Computed values

We ran LDA on a (10-13)-oriented surface of hexagonal GaAuBa (No. 194) and found that its surface energy is 0.6 J m-2.
We ran r2SCAN on a (311)-oriented surface of monoclinic ZrGe7Si16S48 (No. 5) and found that its surface energy is 0.3 J m-2.
We ran r2SCAN on the (11-2) surface of Cs24Pr7LuO24 (Cm) (remark: perhaps lowered by a distortion) and found that its surface energy is 0.2 J m-2.
When a (20-25)-oriented surface of rhombohedral Co3Y2Si (No. 166) is calculated with r2SCAN, the surface energy is 1.4 J m-2.
We ran PBEsol on a (201)-oriented surface of tetragonal La3Si (No. 86) and found that its surface energy is 1.0 J m-2.
When a (11-24)-oriented surface of hexagonal VScB4 (No. 191) is calculated with r2SCAN, the surface energy is 2.9 J m-2.
We ran r2SCAN+rVV10 on a (101)-oriented surface of chalcopyrite zinc silicon arsenide and found that its surface energy is 1.0 J m-2.
When a (001)-oriented surface of orthorhombic Cu3Lu2CsSe5 (No. 63) is calculated with r2SCAN, the surface energy is 0.3 J m-2.
We ran r2SCAN on a (010)-oriented surface of orthorhombic HfSr2S4 (No. 61) and found that its surface energy is 0.5 J m-2.
When a (11-24)-oriented surface of hexagonal ZnCaGe (No. 194) is calculated with r2SCAN, the surface energy is 1.0 J m-2.
We ran r2SCAN on a (100)-oriented surface of orthorhombic NbSrO3 (No. 62) and found that its surface energy is 1.4 J m-2.
We ran r2SCAN on a (22-1)-oriented surface of monoclinic InAu2Ag2 (No. 15) and found that its surface energy is 0.8 J m-2.